First-principles data

At the PBE0-D3(BJ)//ωB97X-D3(BJ) level, gaseous NiCl2(py) (name: dichloro(pyridine)nickel) (remark: the singlet is spin-contaminated, so the true gap is probably about twice this) shows a relative electronic energy of the singlet (triplet = 0) of 0.48 eV. At the ωB97M-V//ωB97X-D3(BJ) level, gaseous Os(OH)2 (name: dihydroxoosmium) (remark: the singlet is spin-contaminated, so the true gap may differ much; a ground state's spin is unsure) shows a relative electronic energy of the singlet (triplet = 0) of 0.16 eV. At the B2GP-PLYP-D3(BJ)//ωB97X-D3(BJ) level, gaseous Mo(EtCp)H2⁺ (triplet, rearranged, cation of: (ethylcyclopentadienyl)dihydridomolybdenum) shows a relative electronic energy of the singlet (triplet = 0) of 0.13 eV and an electronic energy of the quintet relative to the triplet of 0.37 eV. At the r2SCAN-D4//ωB97X-D3(BJ) level, gaseous RuO(OH)2 (name: dihydroxooxoruthenium) (remark: the singlet is spin-contaminated, so the true gap may differ much; a ground state's spin is unsure) shows a relative electronic energy of the singlet (triplet = 0) of 0.05 eV.